Q: What does HSE06@PBE give for a two-dimensional (2D) nanosheet of HfSSe?
A: The calculated smallest direct gap is 1.588 eV.

Task: estimate the PBEsol result for a sheet of PbSeO3.
Answer: lattice constant a 5.873 Å, lattice constant b 6.729 Å, mean distance to the nearest neighbour 1.831 Å, height between the outermost atoms 2.627 Å, shortest distance from Se to its first shell of neighbours 1.678 Å and longest distance from Se to its first shell of neighbours 1.745 Å

Task: estimate the RPBE result for the cadmium mercury telluride Cd6HgTe7 in R3m (-3% [0001] uniaxial strain).
Answer: volume 37.6 Å³ per atom

Task: estimate the SevenNet-l3i5 (machine-learned potential) result for the ruthenium cobalt nickel silicide RuCo2Ni2Si10 in R-3m (+2% isotropic strain within the (0001) plane).
Answer: energy relative to the unstrained cell 5.014 meV/atom and mean in-plane stress, positive in tension 2.966 GPa